First-principles data

methylated a-SiO2 representing SiOCH, with surface densities of 2.8 nm⁻² for Si-CH3 and 1.4 nm⁻² for OH, inhibitor layer of phenylphosphonic acid (bound by PhPO3H2 + OH* → PC6H6O3* + H2O), simulation cell cross-section 1.45 nm² by HSE06-D3(BJ)//r2SCAN+rVV10 (remark: r2SCAN+rVV10 missed its lab check on layers' densities and losses; another form might fill its gaps; one patch of a glass that a learned potential made; the slab may have a lower form; this layer may not form) -> saturation coverage (until sites run out or further molecules gain over 0.6 eV less than the first) 0.7 molecules per nm²
bare amorphous HfO2, inhibitor layer of (dimethylamino)trimethylsilane (bound by SiMe3(NMe2) → SiC3H9* + C2H6N*), 1.19 nm² cell by r2SCAN+rVV10 (remark: this method missed its lab check on layers' densities and losses; one more molecule would fit; one patch of a glass that a learned potential made; sensitive to the site) -> saturation coverage (until sites run out or further molecules gain over 0.8 eV less than the first) 0.8 molecules per nm²
amorphous Al2O3 with 7.2 OH per nm², inhibitor layer of (3-aminopropyl)triethoxysilane (bound by APTES + OH* → SiC9H22NO3* + H2O), 1.11 nm² cell by optB88-vdW//r2SCAN+rVV10 (remark: r2SCAN+rVV10 missed its lab check on layers' densities and losses; another form of the layer is likelier; one patch of a glass that a learned potential made; some protons have moved; the full layer is unfavourable at 200 °C and 100 Pa; the slab has a lower form) -> saturation coverage (until sites run out or further molecules gain over 0.8 eV less than the first) 2.7 molecules per nm²
amorphous Si3N4 with 4.3 NH2 and 4.3 NH per nm², inhibitor layer of 1,2,4-triazole (bound by triazole + NH2* → C2H2N3* + NH3), 1.16 nm² cell by ωB97M-V//r2SCAN+rVV10 (remark: r2SCAN+rVV10 missed its lab check on layers' densities and losses; one patch of a glass that a learned potential made; the slab has a lower form; this layer may not form) -> saturation coverage (until sites run out or further molecules gain over 0.6 eV less than the first) 4.3 molecules per nm²
bare Mo(110) surface, inhibitor layer of methanesulfonic acid (bound by MeSO3H → CH3SO3* + ½ H2), simulation cell cross-section 1.54 nm² by optB88-vdW//r2SCAN+rVV10 (remark: r2SCAN+rVV10 missed its lab check on layers' densities and losses) -> saturation coverage (until sites run out or further molecules gain over 2.0 eV less than the first) 5.9 molecules per nm²
bare W(110) surface, inhibitor layer of C6H6 (bound by C6H6 → C6H5* + ½ H2), simulation cell cross-section 1.48 nm² by optB88-vdW//r2SCAN+rVV10 (remark: r2SCAN+rVV10 missed its lab check on layers' densities and losses) -> saturation coverage (until sites run out or further molecules gain over 2.0 eV less than the first) 3.4 molecules per nm²
bare Ru(0001) surface, inhibitor layer of N,N-dimethylaniline (bound by PhNMe2 → C8H10N* + ½ H2), simulation cell cross-section 1.57 nm² by optB88-vdW//r2SCAN+rVV10 (remark: r2SCAN+rVV10 missed its lab check on layers' densities and losses) -> saturation coverage (until sites run out or further molecules gain over 2.0 eV less than the first) 1.9 molecules per nm²
OH/H-terminated Si(100)-(2×1) (one of each per dimer, all OH on the same side of the dimer row), inhibitor layer of butanethiol (bound by BuSH + OH* → C4H9S* + H2O), simulation cell cross-section 1.18 nm² by r2SCAN+rVV10 (remark: this method missed its lab check on layers' densities and losses; this layer may not form) -> saturation coverage (until sites run out or further molecules gain over 0.5 eV less than the first) 3.4 molecules per nm²